[r2SCAN+U] Mg2Ti4O9 (magnesium titanium oxide) [P-3c1, trigonal]: ab-plane effective electron mass = 16 m0, electron effective mass along c = 2.7 m0
[r2SCAN+rVV10] C13H13BrN2O3 [P-1]: me* at 6° from [101] = 3.4 m0, conduction-band effective mass along the ac-plane normal = 7.4 m0, me* at 6° from [10−1] = 33 m0
[r2SCAN meta-GGA] IrPSe [Pbca]: electron effective mass along c = 0.43 m0, electron effective mass me* along the a direction = 0.63 m0, me* along b = 0.82 m0
[r2SCAN meta-GGA] NASICON-type sodium zirconium arsenate: ab-plane effective electron mass = 3.0 m0, electron effective mass along c = 2.1 m0
[r2SCAN meta-GGA] NaCrSeS [R3m]: ab-plane effective electron mass = 0.56 m0, electron effective mass along c = 0.94 m0
[r2SCAN+U] nickel pyroarsenate (Ni2As2O7) [P1, triclinic]: me* at 17° from [1−10] = 0.37 m0, effective mass of electrons at an angle of 18° to the normal of the ab plane = 0.40 m0, me* at 18° from [110] = 0.42 m0
[r2SCAN meta-GGA] Cu2TeSe3 [Cc, monoclinic]: me* along b = 0.47 m0, electron effective mass at 6° from the a axis = 0.49 m0, effective mass of electrons at an angle of 6° to the normal of the ab plane = 0.87 m0
[r2SCAN meta-GGA] Sr2WO5 (strontium tungsten oxide) [C2/c, monoclinic]: electron effective mass at 2° from the c axis = 0.62 m0, me* along b = 1.3 m0, me* at 2° from the (100) plane normal = 1.8 m0
[r2SCAN meta-GGA] cesium dititanate (Cs2Ti2O5) [C2/m, monoclinic]: me* along b = 1.9 m0, electron effective mass me* along the a direction = 5.5 m0
[r2SCAN meta-GGA] InAl(BO3)2 [R-3]: ab-plane effective electron mass = 0.57 m0, electron effective mass along c = 0.89 m0
[r2SCAN+rVV10] C18H18Br2O10 [P-1, triclinic]: electron effective mass at 2° from the a axis = 3.7 m0, electron effective mass me* (10° off the b-axis) = 32 m0
[r2SCAN meta-GGA] Pr4NS3Cl3 [P6_3mc, hexagonal]: ab-plane effective electron mass = 4.2 m0, electron effective mass along c = 2.4 m0
[r2SCAN+rVV10] Cs2OsO2Cl4 [I4/mmm]: ab-plane effective electron mass = 10 m0, electron effective mass along c = 12 m0
[r2SCAN meta-GGA] Sr3MgGe2O8 [C2/c, monoclinic]: electron effective mass at 25° from the a axis = 0.41 m0, me* along b = 0.42 m0, me* at 9° from [101] = 0.43 m0
[r2SCAN+rVV10] TlYSe2 (thallium yttrium selenide) [P6_3/mmc, hexagonal]: ab-plane effective electron mass = 0.49 m0, electron effective mass along c = 0.55 m0
[r2SCAN+rVV10] Tl3SmAc2Se6 [C2/m]: electron effective mass at 2° from the a axis = 0.53 m0, me* along b = 0.96 m0, effective mass of electrons at an angle of 2° to the normal of the ab plane = 1.6 m0